DFT results

Formula, System, Theory, Remark, Quadrupole coupling C_Q of ¹⁷O [MHz], Field-gradient asymmetry η
InGaZnO4 (amorphous), "O atom (bonded to 2 In, 1 Ga and 1 Zn; 2.46 Å from the defect) at an O vacancy holding one H (charge -1; as H on metal; the missing O was bonded to 3 In and 1 Ga; nearest metals Ga at 2.0 Å, Ga at 2.2 Å, In at 2.3 Å, In at 2.3 Å and In at 2.9 Å)", DFT (r2SCAN), "such values missed their lab check; a learned potential made the glass; metals trap two of the electrons, and in HSE06 such forms are almost never as stable as charge +1; includes a lasting rearrangement of the glass", -2.58, 0.67